Within ωB97M-V//r2SCAN+rVV10, HfCp(NMe2)3 adsorbed on α-cristobalite SiO2(101) with 2.4 OSiMe3 and 2.4 OH per nm² (molecular adsorbate, areal density 0.61 nm⁻²) (remark: not checked against measurements; distant slab atoms move, so it may depend on the cell's size; one of several forms of this termination) is found to have an E_ads (negative for stable adsorption) of -0.90 eV.
Within ωB97M-V//ωB97X-D3(BJ), gaseous SnMe(SiH3) (name: methyl(silyl)tin) is found to have a GS spin multiplicity of 1.
Within r2SCAN+rVV10, thiophene adsorbed on bare Cu2O(111) (molecular adsorbate, areal density 0.81 nm⁻²) (remark: not checked against measurements) is found to have an E_ads (negative for stable adsorption) of -1.39 eV.
[CeF(OH)(H₂O)₅]⁺ in aqueous solution (distorted capped trigonal prismatic, doublet) was studied in B3LYP-D4/C-PCM with no outer waters, where its highest harmonic vibrational frequency equals 3844 cm^-1.